When the 19 non-hydroxyl O atoms (those within 4 Å of the defect) at an O vacancy holding two H (charge +2; as one H on metal and a hydroxyl; the missing O was bonded to 3 Ga and 1 Zn; nearest metals Ga at 1.8 Å, Ga at 2.0 Å, Ga at 2.4 Å, Zn at 2.7 Å and Ga at 3.5 Å) in amorphous InGaZnO_x (In/Ga/Zn molar ratio 1/4/1) is calculated with r2SCAN (remark: not checked against measurements; a learned potential made the glass; without the cell's charged background, about 0.2 eV higher per unit of positive charge), the site-averaged initial-state O 1s CLBE shift relative to the same sites without the defect is 0.20 eV.
We ran r2SCAN on the 12 O atoms (those within 4 Å of the defect) at an O vacancy holding one H (charge +1; as H on metal; the missing O was bonded to 1 In and 3 Zn; nearest metals Zn at 1.7 Å, Zn at 2.0 Å, Zn at 2.3 Å, In at 2.8 Å and In at 3.1 Å) in amorphous ternary oxide containing indium and zinc in a mole ratio of 1 to 2 (remark: not checked against measurements; a learned potential made the glass; includes a lasting rearrangement of the glass; without the cell's charged background, about 0.2 eV higher per unit of positive charge) and found that its site-averaged initial-state O 1s CLBE shift relative to the same sites without the defect is 0.06 eV.
When the 12 O atoms (those within 4 Å of the defect) at interstitial H (charge -1; as H on metal; nearest metals In at 1.9 Å, In at 2.0 Å, Zn at 2.3 Å, Zn at 2.8 Å and In at 3.2 Å) in amorphous InGaZnO_x (In/Ga/Zn molar ratio 3/1/2) is calculated with r2SCAN (remark: not checked against measurements; a learned potential made the glass; usually not the lowest form at this charge; without the cell's charged background, about 0.2 eV higher per unit of positive charge), the site-averaged initial-state O 1s CLBE shift relative to the same sites without the defect is -0.22 eV.
We ran r2SCAN on the 10 O atoms (those within 4 Å of the defect) at interstitial H (charge -1; as H on metal; nearest metals Zn at 1.7 Å, Zn at 1.8 Å, Zn at 1.9 Å, Ga at 3.5 Å and In at 3.5 Å) in amorphous InGaZnO_x (In/Ga/Zn molar ratio 2/1/3) (remark: not checked against measurements; a learned potential made the glass; usually not the lowest form at this charge; includes a lasting rearrangement of the glass; without the cell's charged background, about 0.2 eV higher per unit of positive charge) and found that its site-averaged initial-state O 1s CLBE shift relative to the same sites without the defect is 0.08 eV.